Calculated properties

HSE run on monoclinic InGaZnO₄ (#10), Mg_{Zn}-W_{In} pair, Ga and Zn ordered in rows, charge +2, spin 1/2, on the In site with 6 O at a mean 2.19 Å, about C1 symmetry, nucleus: W with 6 O at 1.92 to 2.04 Å, part of the defect and with the most spin (remark: transition-metal guests' couplings missed their lab check; sensitive to the k-mesh; much of the isotropic part may be the PAW potential's error; the PAW potential made test molecules' isotropic parts too large; the orbital term is left out, and may be large; the isotropic part lacks core polarization; in a test radical the isotropic part was over 25% off the all-electron value) finished: ¹⁸³W hyperfine tensor principal value of smallest magnitude = -54.0 MHz, tungsten-183 principal hyperfine parameter (middle by magnitude) = -69.1 MHz, A(¹⁸³W) principal value (largest in magnitude) = -161 MHz
HSE run on monoclinic HfO₂ (#14), S_{O}-W_{Hf} pair, charge 0, spin 1, on the O site with 3 Hf at a mean 2.08 Å, about C1 symmetry, nucleus: W with 6 O at 2.07 to 2.18 Å and 1 S at 2.28 Å, part of the defect and with the most spin (remark: transition-metal guests' couplings missed their lab check; much of the isotropic part may be the PAW potential's error; the PAW potential made test molecules' isotropic parts too large; the orbital term is left out, and may be large; the isotropic part lacks core polarization; in a test radical the isotropic part was over 25% off the all-electron value) finished: ¹⁸³W hyperfine tensor principal value of smallest magnitude = -142 MHz, tungsten-183 principal hyperfine parameter (middle by magnitude) = -171 MHz, A(¹⁸³W) principal value (largest in magnitude) = -174 MHz